Calculated properties

Within r2SCAN + SOC, IrHBr4 (space group C2/c) is found to have a VB spin splitting of 0.00 meV, a linear-in-k valence-band spin-splitting parameter of 0.00 eV Å, a conduction band spin-splitting energy of 0.00 meV and a spin-splitting coefficient αCB of 0.00 eV Å. Within r²SCAN, AgBa2O3 (space group Immm) is found to have a ratio of bulk modulus to shear modulus of 2.17, a longitudinal speed of sound of 4.60 km/s, a transverse speed of sound of 2.46 km/s, a Debye sound velocity vD of 2.74 km/s, a Debye temp. of 311 K and a glass limit of κ_lat of 0.77 W/m-K. Within r2SCAN+rVV10, InBaGeF (space group P4/nmm) is found to have a shortest Ba–F bond length of 2.65 Å and a shortest In–Ge bond length of 2.83 Å. KRbCsSb (space group P-3m1) was studied in r2SCAN+rVV10, where its Cs-site Vzz equals -4.25 ×10²¹ V/m², its cesium electric field gradient (EFG) asymmetry parameter equals 0.00, its magnitude of the Cs quadrupole coupling constant equals 0.352 MHz, its highest nuclear quadrupole resonance frequency of cesium equals 0.075 MHz, its Rb-site Vzz equals -2.29 ×10²¹ V/m² and its rubidium electric field gradient (EFG) asymmetry parameter equals 0.00.